Calculations on Te₂AsPSe in #12 with DFT-PBEsol (remark: doubtful: it includes the strain energy of another functional's geometry) yield an enthalpy of mixing ΔH_mix from the R-3m end members Te₂As₂Se and Te₂P₂Se of 8.227 meV/atom.